Calculated properties

When monoclinic TaNb2TiC4 in P2/m ((010) biaxial strain, ε = +0.8%) is calculated with DFT (r2SCAN), the theoretical band gap is 0.0 eV.